amorphous Ta3N5, reaction Ta-N + H2 → Ta-H + H-N of one molecule with one Ta-N bond, at one 2.2 Å bond picked for a low transition state and for a low product, with the attacked Ta bonded to 6 N, and the leaving N to 3 Ta at angles of 94° and 172° to the bond, at the transition state | r²SCAN+rVV10 (remark: a learned potential made the glass; the attacked bond doesn't fully break) | partial charge of the attacked tantalum from Bader analysis: 2.57 e | Bader charge of the leaving nitrogen: -1.44 e | atoms-in-molecules (AIM) net charge of the molecule's attacking hydrogen: -0.31 e | net Bader charge on the transferring H: 0.22 e
rocksalt MgO with 2 substitutional Al_Mg and 1 V_Mg per 16 f.u., lowest-energy ordering found, zero-stress cell, space group I4/mmm, pseudocubic lattice parameters a ≤ b ≤ c, single domain at 0 K under fixed strain | PBEsol (remark: the same calculation in r2SCAN+rVV10 missed its lab check; r2SCAN+rVV10 misses the rise in permittivity seen in real (Be,Mg)O films) | average total (electronic + ionic) dielectric constant: 15.4 | static ε_r (E ∥ a): 25.6 | static dielectric constant along b: 10.3 | total (ionic + electronic) dielectric constant in the c direction: 10.3
amorphous indium gallium zinc oxide with an atomic ratio of In:Ga:Zn = 10:1:1, Ga atom (bonded to 6 O; to 5 O without the defect; 2.84 Å from the defect) at interstitial H (charge -1; as a hydroxyl; nearest metals In at 2.5 Å, In at 2.7 Å, In at 2.8 Å, Ga at 2.8 Å and Ga at 2.9 Å) | r2SCAN (remark: such values missed their lab check; a learned potential made the glass; it may ionize in a larger cell; metals trap two of the electrons, and in HSE06 such forms are almost never as stable as charge +1) | C_Q(⁷¹Ga): 19.1 MHz | EFG asymmetry parameter η: 0.54
hydroxylated monoclinic HfO2 (-111) facet with 2.3 terminal OH and 2.3 μ-OH groups per nm², Cl atom (in Cl4Ta; bonded to Ta; one of 2 alike) of the adsorbed product of the step O-H* + TaCl5 → O-TaCl4* + HCl, areal coverage of 0.76 per square nanometer | HSE06 ΔSCF on r²SCAN+rVV10 geometries (remark: not checked against measurements; the product may have lower forms) | E_B(Cl 2p3/2) minus mean E_B of the 5 Cl bonded to Ta in gaseous TaCl5: -2.32 eV
Ge4SSe3 (space group P-1), silicon in an interstitial position, ordered phase of the alloy | r²SCAN+rVV10 with HSE06 band edges (remark: a lower state may be missing; a further charge may be stable) | lowest stable defect charge state: -2 e
rhombohedral lanthanum aluminium oxide, vanadium substituting for aluminum | r2SCAN | number of unpaired electrons in the +2 charge state: 0.0 | number of unpaired electrons in the +1 charge state: 1 | number of unpaired electrons in the 0 charge state: 2 | number of unpaired electrons in the -1 charge state: 3 | on-site magnetic moment of V in the +1 charge state, integrated over the PAW sphere: 0.93 μB | on-site magnetic moment of V in the 0 charge state, integrated over the PAW sphere: 1.74 μB
AlH(CH3)* → Al(CH3)* + H* on Al/Cu-terminated θ-CuAl2(101) | rev-vdW-DF2 (remark: this method puts whole depositions too far uphill) | ΔE_r (each adsorbed species calculated separately): -0.14 eV
4H-carborundum (space group P63mc), phosphorus substituting for silicon neighboring antisite carbon on the silicon sublattice, most stable configuration of each charge state | HSE06 (remark: not checked against measurements) | algebraically smallest eigenvalue of P_ij, the elastic dipole tensor, in the +1 charge state with E_F at the valence-band edge (positive if the crystal expands): -20.8 eV | intermediate principal double-force moment of the defect (elastic dipole, positive = expansive), charge +1, Fermi level at the top of the valence band: -18.0 eV | largest elastic dipole eigenvalue at charge +1, Fermi energy at the valence-band maximum (positive if the lattice expands): -16.3 eV
gallium zinc oxide (amorphous, 5 Ga per 1 Zn), O atom (neighbours Ga at 1.85 Å (which has 5 O), Ga at 1.87 Å (4 O), Ga at 2.02 Å (5 O); 1.45 Å from the defect) at an O vacancy (charge +2; the missing O was bonded to 3 Ga; nearest metals Ga at 1.8 Å, Ga at 2.0 Å, Ga at 2.4 Å, Ga at 3.2 Å and Ga at 3.2 Å), broadening of 1 eV, energy axis shifted so the ZnO peak matches experiment | r²SCAN with a full core hole (remark: such values missed their lab check; a learned potential made the glass) | O K-edge onset energy (σ = 0.25 Mb): 532.57 eV | center of mass of the O K-edge XAS spectrum between 528 and 548 eV: 539.03 eV | E_peak (O K-edge XAS, peak 1 of 4): 534.0 eV | O K-edge NEXAFS peak energy (2nd peak out of 4): 537.6 eV | energy position of peak 3 of 4 in the O K-edge absorption spectrum: 540.2 eV | O K-edge XAS peak position (4th of 4 peaks): 546.1 eV
hafnium zirconate (HfZrO4) (space group Pc), strontium substituting for hafnium neighboring lanthanum substituting for zirconium, polar orthorhombic phase, Hf and Zr in alternate (001) planes, charge 0, spin 1/2, about C1 symmetry, nucleus: O with 2 Zr at 2.14 to 2.20 Å, 1 Hf at 2.23 Å and 1 O at 2.26 Å, with the most spin | HSE06 (remark: the defect's images may have set the spin's place) | oxygen-17 hyperfine interaction tensor eigenvalue closest to zero: 24.8 MHz | principal component of A(¹⁷O) with the second-largest magnitude: 26.0 MHz | ¹⁷O HFC principal value A_ii (greatest in magnitude): -227 MHz | core spin-polarisation contribution to A_iso(¹⁷O): 72.7 MHz
bare β-Si3N4(0001), F atom (in F3Si; bonded to Si, and to Si of the surface) of reacted SiF4 (split into F3Si (on N and Si) and F (on Si)), coverage 0.67 per nm² | r²SCAN ΔSCF on r²SCAN+rVV10 geometries (remark: its lab check passed, but had no case like this; the surface is metastable, as it has a lower form; other products may be lower) | BE(F 1s) relative to E_vac of the surface prior to adsorption (single-line experimental calibration): 694.78 eV
shorted capacitor of tetragonal (P4mm) BaTiO3 (001) on SrO-ended SrRuO3(001) and under TiN(001), 17 cation planes thick, ending in TiO2, cubic perovskite SrRuO3 and rock-salt TiN strained to fit the film, abrupt single-domain model, polarized away from the top interface, planes counted from the interface that the polarization points away from | r²SCAN+rVV10 (remark: not checked against measurements; the top electrode is strained by up to 6.1%) | g(E_F) for cation layer 13: 0.00088 per eV per cation | g(E_F) for cation layer 14: 3.1e-05 per eV per cation | g(E_F) for cation layer 15: 0.0036 per eV per cation | g(E_F) for cation layer 16: 0.0015 per eV per cation | g(E_F) for cation layer 17: 0.073 per eV per cation
elementary step SiH2I2* → SiH2I* + I* on the Si termination of tetragonal WSi2(112) at 12.9 nm⁻² O precoverage, simulation cell of 1.24 nm² in the surface plane | optB88-vdW//rev-vdW-DF2 (remark: the same calculation in rev-vdW-DF2 missed its lab check on clean surfaces' barriers; the surface itself rearranges; it may split as it lands; may include a further rebuilding of the surface; only an estimate, as no saddle converged) | barrier height from the adsorbed reactant to the transition state: 1.57 eV
beta-gallium sesquioxide, vacancy on the gallium sublattice neighboring nitrogen substituting for oxygen, 4 O around the Ga site (mean 1.84 Å) and 3 Ga around the O site (mean 1.87 Å), M = 1 μ_B for charge -1, 0 μ_B for charge -2, charge -2 in its metastable form | HISS (remark: one charge is never the lowest (negative U)) | mass-weighted structural difference ΔQ = (Σ m_i ΔR_i²)^½ between charge states -1 and -2: 5.22 amu^½ Å | ΔR_max between charge states -1 and -2: 0.53 Å
polar orthorhombic (Pca21) ZrO2 with Eu on 6.25% of the cation sites and compensating vacancies on 1.56% of the O sites, stress-free, one quasi-random Zr30Eu2O63 cell | HSE06 (remark: not checked against measurements) | ⟨ε_∞⟩: 4.62
zinc-blende GaSb (space group F-43m), interstitial Ag | DD-RSH-CAM (remark: a lower state may be missing; this method missed its lab check) | upper limit of the stable charge-state range: 1 e | lowest stable defect charge state: 0.00 e
gas-phase protonolysis of CpRh(butadiene) by HI, giving Rh(CH2CHCHCH2)I and CpH | ωB97X-D3(BJ) | entropy of activation at 298 K with respect to the free reactants (singlet channel, 1 bar standard state): -155.2 J/(mol K) | ΔZPE‡ (singlet, relative to separated reactants): 5.5 kJ mol⁻¹
InAlP2 (P-4m2) with Se replacing 6.25% of the P atoms, i.e. 1.4×10²¹ Se atoms per cm³, ordered alloy, neutral dopants in a periodic supercell, undoped r2SCAN lattice parameters, without SOC | r2SCAN (remark: not checked against measurements) | Fermi-surface band velocity as a fraction of the undoped band's, corrected for folding by the dopant superlattice: 1.01 | retained spectral weight (unfolded band, Fermi surface): 94 % | contribution of selenium orbitals to the band on the Fermi surface (FS): 3.2 % | band weight on replaced host atom (undoped, at FS): 2.1 %
zirconium disilicide (ZrSi2) (space group Cmcm), copper diffusion by exchange with a vacancy, on Si's site, paired with a Si vacancy, axes c < a < b | r2SCAN | Bader charge on Cu at the saddle point: -0.55 e | transition-state copper magnetic moment: 0 μB | transition-state relaxation volume: -0.7 Å³ | shortest Cu-Si interatomic distance at the saddle point: 2.24 Å | shortest Cu-Zr interatomic distance at the saddle point: 2.72 Å
clean (110) surface of InP, surface In atom (bonded to 3 P, and to O of the adsorbate; 0.2 Å below the adsorbate-free surface's top heavy atom) beside the adsorbed product of the step MeOH → OMe* + H* (MeOH dissociates at a bond to H), areal coverage of 0.68 per square nanometer | HSE06 ΔSCF on r²SCAN+rVV10 geometries (remark: its lab check passed, but had no case like this; the product may have lower forms) | XPS chemical shift of In 3d5/2 from the substrate component: -0.32 eV
bare (111) facet of bixbyite-structured Sc2O3, ligand transfer O* + SOCl2 → O-SOCl* + Cl*, which hands Cl to a top Sc atom (originally bonded to 5 O), lateral cell area of 1.67 nm² | transition-state theory on rev-vdW-DF2//r²SCAN+rVV10 (remark: not checked against measurements; the ligand ends on another atom) | log10 of the rate per empty site in s⁻¹ for gas-phase reactant at 1 Torr crossing the barrier at 150 °C: 3.0 | log10 of the rate per empty site in s⁻¹ for gas-phase reactant at 1 Torr crossing the barrier at 250 °C: 2.5 | log10 of the rate per empty site in s⁻¹ for gas-phase reactant at 1 Torr crossing the barrier at 350 °C: 2.2 | log10(k/s⁻¹) from the adsorbed state at 150 °C: 5.5 | log10(k/s⁻¹) from the adsorbed state at 250 °C: 6.9 | log10(k/s⁻¹) from the adsorbed state at 350 °C: 7.8
In_6 on clean Ge(100)-p(2×2) with buckled dimers, most favorable adsorption geometry found, cluster unreacted with the surface | HSE06+D3(BJ)//r²SCAN+rVV10 (remark: the same calculation in r2SCAN+rVV10 missed its lab check; the flat form isn't level) | E_b/n relative to isolated adatoms (positive = attractive): 0.43 eV | average binding energy per atom of the supported cluster, free-atom reference (positive = bound): 2.86 eV | reaction energy for dissociation into adsorbed fragments of 4 and 2 atoms: 0.46 eV
indium zinc oxide (amorphous, 1 In per 3 Zn), O atom (bonded to 2 In and 2 Zn; 3.63 Å from the defect) at an O vacancy holding one H (charge +1; as H on metal; the missing O was bonded to 3 In and 1 Zn; nearest metals In at 2.0 Å, In at 2.3 Å, Zn at 2.6 Å, In at 2.7 Å and In at 3.6 Å) | r2SCAN (remark: not checked against measurements; a learned potential made the glass; without the cell's charged background, about 0.2 eV higher per unit of positive charge; with the core hole its sign may differ) | initial-state O 1s core-level shift (CLS) from the mean O binding energy in the defect-free film: 0.29 eV | O 1s binding energy shift in the initial-state approximation, relative to the same atom without the defect: 0.11 eV
reaction AlCpCl* → Al(Cp)* + Cl* on Al-terminated NiAl(100) | optB88-vdW//rev-vdW-DF2 (remark: the same calculation in rev-vdW-DF2 missed its lab check; an adsorbate's ring lies on the surface, and has nearly left its metal) | barrier height from the adsorbed reactant to the transition state: 0.44 eV
cyclo[CH2CH2CH2CH2CH2] adsorbed on Rh(100) | detailed balance with unit sticking on optB88-vdW//rev-vdW-DF2 (remark: the same calculation in rev-vdW-DF2 missed its lab check on binding energies) | base-10 logarithm of the desorption rate constant in s⁻¹ at 200 °C: 8.1 | base-10 logarithm of the desorption rate constant in s⁻¹ at 300 °C: 9.5 | base-10 logarithm of the desorption rate constant in s⁻¹ at 400 °C: 10.4
cubic Y2O3 (space group Ia-3), Si on Y's site next to Zr on Y's site, charge +1, spin 1/2, on the Y site with 6 O at a mean 2.28 Å and the Y site with 6 O at a mean 2.28 Å, about C1 symmetry, nucleus: O with 3 Y at 2.25 to 2.28 Å and 1 Zr at 2.27 Å, 2.27 Å from the atom with the most spin | HSE06 (remark: this charge is never the stable one) | PAW-sphere p spin population of the atom: 0.016 electrons
single-atom Y on H-saturated diamond(111) (one H per top-layer C) | rev-vdW-DF2 (remark: the same calculation in r2SCAN+rVV10 missed its lab check on barriers) | adatom migration barrier for hopping in the most favorable direction: 0.001 eV
amorphous In-Ga-Zn oxide (In:Ga:Zn = 1:4:1), O atom (bonded to 3 Ga; 2.59 Å from the defect) at an O vacancy holding one H (charge +1; as H on metal; the missing O was bonded to 2 Ga and 1 Zn; nearest metals Ga at 1.7 Å, Ga at 2.2 Å, Zn at 2.7 Å, Ga at 2.9 Å and Ga at 3.5 Å) | LAK on r²SCAN geometries (remark: such values missed their lab check; a learned potential made the glass) | ¹⁷O NMR quadrupolar coupling parameter C_Q: 4.29 MHz
amorphous InGaZnO4 with 6.9 OH per nm², loss peak (mostly the O-H stretch of weakly hydrogen-bonded OH bonded to Ga) in the infrared difference spectrum (after less before, reacting groups only, field normal to the surface, 20 cm-1 line width) of the step O-H* + O-AlMe2* → (O)2AlMe* + CH4 (earlier: AlMe3 monomer binds at O-H and loses Me as CH4), 1.2 nm² cell | r²SCAN+rVV10 (remark: such values missed their lab check in r2SCAN+rVV10; one small patch, and a learned potential made the glass; noisy force constants; the product may have lower forms) | ω_harm: 3763 cm⁻¹
bilayer of BiTeCl (Te-Bi-Cl from the bottom) on BiTeCl (Cl-Bi-Te from the bottom) midway between AcB CbA and AcB AcB stacking, anion positions in capital letters, lowest atomic plane first | HSE06-D3(BJ) on r²SCAN+rVV10 geometries (remark: not checked against measurements; sensitive to the layer spacing, which this method didn't relax) | relative energy with respect to AcB CbA stacking: 22.47 meV per unit cell
the reaction CH3CH2OH* → CH2CH2OH* + H* on Mo(110) precovered with 1.7 PhEt per nm², 1.75 nm² cell, PhEt: ethylbenzene | optB88-vdW//rev-vdW-DF2 (remark: the same calculation in rev-vdW-DF2 missed its lab check on clean surfaces' barriers; the search may have missed a lower arrangement of the layer) | barrier height from the adsorbed reactant to the transition state: 0.78 eV | transition-state energy relative to the separately adsorbed products: 1.17 eV
wurtzite GaN (space group P63mc), Fe on Ga's site next to a vacancy of Ga, net spin 5 μB at charge -1 and 6 μB at charge -2 | HISS (remark: may be a broken-symmetry spin state; the spin is unsure; the carrier's state changes on the way, so the curve is extrapolated; from an extrapolated curve; such barriers missed their lab check, and real ones can be far lower) | electron capture barrier E_b (classical, CCD, initial charge state q = -1): 0.72 eV